First-principles data

When tetragonal Ba4ORb3 [P4/mmm] is calculated with r2SCAN+rVV10, the density is 2.79 g/cm³, the cohesive energy is 2.32 eV/atom and the states at Fermi level is 0.749 per eV per atom. When YSeS [Immm] is calculated with r2SCAN+rVV10, the density is 4.69 g/cm³, the energy above competing phases is 11 meV/atom and the cohesive energy is 5.33 eV/atom. When trigonal rubidium aluminium tungstate (RbAlW2O8) [P-3m1] is calculated with r2SCAN, the density is 5.01 g/cm³, the energy above competing phases is 14 meV/atom and the cohesive energy is 6.14 eV/atom. We ran r2SCAN on tetragonal Nb3Ru [P4/mmm] and found that its density is 9.44 g/cm³, its energy above competing phases is -23 meV/atom, its cohesive energy is 6.65 eV/atom and its states at Fermi level is 0.47 per eV per atom. When AlTaWO7 [R3m] is calculated with r2SCAN, the density is 4.28 g/cm³ and the cohesive energy is 6.73 eV/atom. When HfGeTe [P4/nmm] is calculated with r2SCAN+D4, the density is 9.87 g/cm³, the energy above competing phases is 22 meV/atom and the states at Fermi level is 0.12 per eV per atom. In the lab, it shows a density of 9.88 g/cm³ (tetragonal, X-ray density). We ran r2SCAN+rVV10 on sulvanite copper niobium selenide and found that its density is 5.63 g/cm³, its energy above competing phases is -72 meV/atom and its cohesive energy is 4.32 eV/atom. We ran r2SCAN on orthorhombic BeZr [Cmcm] and found that its density is 5.13 g/cm³, its energy above competing phases is 64 meV/atom, its cohesive energy is 4.84 eV/atom and its states at Fermi level is 0.72 per eV per atom. We ran rev-vdW-DF2 on tetragonal FIY [P4/nmm] and found that its density is 5.71 g/cm³ and its energy above competing phases is 253 meV/atom. When orthorhombic B2CoLu [Pnma] is calculated with r2SCAN, the density is 9.86 g/cm³, the cohesive energy is 5.93 eV/atom and the states at Fermi level is 0.24 per eV per atom. When rhombohedral AgO3Pa [R-3c] is calculated with r2SCAN, the density is 8.67 g/cm³, the energy above competing phases is 10 meV/atom and the cohesive energy is 6.28 eV/atom. When hexagonal KN2Re [P63/mmc] is calculated with r2SCAN, the density is 8.80 g/cm³, the energy above competing phases is 77 meV/atom and the cohesive energy is 4.80 eV/atom. When BaBi2Sb [P4/mmm] is calculated with r2SCAN+rVV10, the density is 8.68 g/cm³, the energy above competing phases is 101 meV/atom, the cohesive energy is 3.08 eV/atom and the states at Fermi level is 0.50 per eV per atom. We ran r2SCAN on tetragonal N2Nd2O2Ti [P42/ncm] (NM calculation) and found that its density is 6.88 g/cm³. We ran r2SCAN on tetragonal AgCuMn3 [P4/nmm] and found that its density is 7.59 g/cm³, its cohesive energy is 3.27 eV/atom and its states at Fermi level is 0.50 per eV per atom. We ran r2SCAN on Cd5(BO3)3F [Cm] and found that its density is 5.82 g/cm³, its energy above competing phases is 1 meV/atom and its cohesive energy is 4.77 eV/atom.